First-principles data

Crystal	Symmetry	Case	Functional	Remark	Result
VCuCd2	#123	on the lattice of VCuGa2	r2SCAN meta-GGA	doubtful: a control may not isolate what it is meant to, or may not be quite as described	elastic stiffness constant C44 159.6 GPa
Hf2Zr2CN3	#156	-	MACE-MPA-0 (machine-learned potential)	-	elastic stiffness constant C44 111.8 GPa; Poisson's ratio (Hill) 0.262; aggregate compressional wave velocity V_P 6.592 km s⁻¹; polycrystalline shear wave velocity 3.746 km s⁻¹; Debye temperature from elastic constants 537.9 K
TiV2NiSi2	#166	-	PET-OMat-S (machine-learned potential)	-	elastic stiffness constant C44 92.69 GPa; Poisson's ratio (Hill) 0.384
Na3ScCl6	R3	-	PET-OMat-S (machine-learned potential)	-	elastic stiffness constant C44 9.39 GPa; Poisson's ratio (Hill) 0.315; aggregate compressional wave velocity V_P 3.992 km s⁻¹; polycrystalline shear wave velocity 2.075 km s⁻¹; Debye temperature from elastic constants 234.5 K
MnFe3	#166	-	MEAM (force field)	-	elastic stiffness constant C44 66.72 GPa; Poisson's ratio (Hill) 0.291; aggregate compressional wave velocity V_P 5.910 km s⁻¹; polycrystalline shear wave velocity 3.208 km s⁻¹; Debye temperature from elastic constants 467.1 K
Sc2PdAg	#225	-	r2SCAN meta-GGA	-	elastic stiffness constant C44 37.74 GPa; Poisson's ratio (Hill) 0.361; aggregate compressional wave velocity V_P 4.708 km s⁻¹; polycrystalline shear wave velocity 2.193 km s⁻¹; Debye temperature from elastic constants 276.1 K
Cd3InTa2Pd18	#107	-	PET-OMAD-S (machine-learned potential)	-	elastic stiffness constant C44 81.83 GPa; Poisson's ratio (Hill) 0.331; aggregate compressional wave velocity V_P 4.548 km s⁻¹; polycrystalline shear wave velocity 2.286 km s⁻¹; Debye temperature from elastic constants 307.2 K
TiTa3Co8	P3m1	-	PET-OMat-S (machine-learned potential)	-	elastic stiffness constant C44 69.75 GPa; Poisson's ratio (Hill) 0.300; aggregate compressional wave velocity V_P 5.283 km s⁻¹; polycrystalline shear wave velocity 2.826 km s⁻¹; Debye temperature from elastic constants 404.7 K
Ti6Ga2P	#189	-	PET-OMat-S (machine-learned potential)	-	elastic stiffness constant C44 85.56 GPa; Poisson's ratio (Hill) 0.275; aggregate compressional wave velocity V_P 6.446 km s⁻¹; polycrystalline shear wave velocity 3.589 km s⁻¹; Debye temperature from elastic constants 471.6 K
SnSi7C3Ge5	R3m	-	PET-OMat-S (machine-learned potential)	-	elastic stiffness constant C44 51.17 GPa; Poisson's ratio (Hill) 0.249; H_V (empirical estimate) 8.034 GPa; aggregate compressional wave velocity V_P 6.225 km s⁻¹; polycrystalline shear wave velocity 3.600 km s⁻¹; Debye temperature from elastic constants 453.4 K
CaMnRhP2	I-4m2	-	MACE-MPA-0 (machine-learned potential)	-	elastic stiffness constant C44 58.20 GPa; Poisson's ratio (Hill) 0.215; aggregate compressional wave velocity V_P 5.515 km s⁻¹; polycrystalline shear wave velocity 3.324 km s⁻¹; Debye temperature from elastic constants 437.6 K
Cd3PtGa3Ge2	#189	-	PET-MAD-S 1.6 (machine-learned potential)	-	elastic stiffness constant C44 13.21 GPa; Poisson's ratio (Hill) 0.431; aggregate compressional wave velocity V_P 3.192 km s⁻¹; polycrystalline shear wave velocity 1.109 km s⁻¹; Debye temperature from elastic constants 140.9 K